First-principles data

Ga2AlB2P5 (R3m) | HISS | computed smallest direct gap 2.046 eV | hole mass (harmonic mean over directions) 0.325 m_e
SrTiF6 (R-3m) | DFT-HSE06 | computed smallest direct gap 6.688 eV